At the HSE06 level, a scandium–chlorine defect pair (Sc_Zr–Cl_O) in m-ZrO2 (charge +1, spin 1/2, on the O site with 3 Zr at a mean 2.09 Å, about C1 symmetry, nucleus: Zr with 7 O at 2.04 to 2.27 Å, 2.18 Å from the atom with the most spin) (remark: this charge is never the stable one; the isotropic part lacks core polarization) shows a Zr-91 spin-dipolar hyperfine constant A_dip (A∥ = A_iso + 2A_dip) of 0.56 MHz.